Simulation summary

Ca4AsSeSCl in I-4m2 by r²SCAN (remark: doubtful) => effective mass of electrons 0.42 m_e
Ba₂PbSrO₄ in P4/mmm, no. 123 by GGA-PBEsol => bulk modulus B_0 86 GPa